At the optPBE-vdW level, Au4CuSn3 [P-6m2] shows a D(E) averaged from about 0.4 eV below to about 0.4 eV above EF of 0.392 states/eV per atom.
According to MN15-L, Ta2Co [I4/mcm] has a D(E) averaged from about 0.4 eV below to about 0.4 eV above EF of 0.866 states/eV per atom.
At the LDA level, neutral antisite Cr on the Cu sublattice in CrPt6Cu [Fm-3m, no. 225] (periodic cell with 32 atoms) shows a D(E) averaged from about 0.4 eV below to about 0.4 eV above EF of 1.130 states/eV per atom, a degree of spin polarisation around EF of 34.46 % and a maximum local spin moment of 2.503 Bohr magnetons.
At the r2SCAN level, In substituting for Ti in HfTiSe3Te [P21/m] (1 in 4) (remark: doubtful: the average over energy may be far from the value at the Fermi level itself, and can even change the other way) shows a D(E) averaged from about 0.4 eV below to about 0.4 eV above EF of 0.256 states/eV per atom.